compound & symmetry & system & method & remark & γ_surf [J m-2] & expt. \\
\hline
GaAs (gallium(III) arsenide) & - & (110) slab, 16.3 Å thick film & DFT (PBEsol) & - & 0.70 & surface energy 0.86 J/m² (zinc-blende, (110) face) \\
S-MgCuAl2 & - & (001) slab, 14.2 Å thick film & r2SCAN meta-GGA & doubtful: it includes the strain energy of another functional's geometry & 1.54 & - \\
TaNbN & P3m1 & (11-20) surface, 6.2 Å film & SevenNet-0 (machine-learned potential) & - & 2.14 & - \\
Ge2SeTe & Cm & (010) surface, 8.1 Å film & DFT-LDA & doubtful: it includes the strain energy of another functional's geometry & 0.46 & - \\
HfWO4 & P21, no. 4 & (100) slab, 9.8 Å thick film & DFT (PBEsol) & - & 1.27 & - \\
CaBi2 & Cmcm, no. 63 & (001) slab, 6.8 Å thick film & PET-MAD-S 1.6 (machine-learned potential) & - & 0.65 & - \\
TaTiRu2 & P4/mmm, no. 123 & (110) slab, 4.4 Å thick film & PET-OMAD-S (machine-learned potential) & - & 2.26 & - \\
ZrTiSi2 & P21/m, no. 11 & (010) slab, 5.5 Å thick film & DFT (PBEsol) & - & 2.06 & - \\
SnGeO4 & P21/c, no. 14 & (001) slab, 10.2 Å thick film & rigid-ion Morse (force field) & - & 1.95 & - \\
rutile hafnia & P42/mnm, no. 136 & (001) slab, 11.2 Å thick film & r2SCAN meta-GGA & doubtful: it includes the strain energy of another functional's geometry & 2.21 & - \\
TiCoCu2 & Pmmm, no. 47 & (110) slab, 8.7 Å thick film & revPBE & doubtful: it includes the strain energy of another functional's geometry & 1.70 & - \\
MgHgS2 & R3m, no. 160 & (11-20) slab, 8.1 Å thick film & PET-MAD-S 1.6 (machine-learned potential) & - & 0.44 & - \\